Simulation summary

When Ag$_2$InGaF$_6$ [#12] (constrained to the Ag$_2$AuGaF$_6$ lattice) is calculated with B1WC, the calculated smallest direct gap is 1.703 eV.
We ran PBE0 on InSbO$_3$ [#160] and found that its calculated smallest direct gap is 5.671 eV.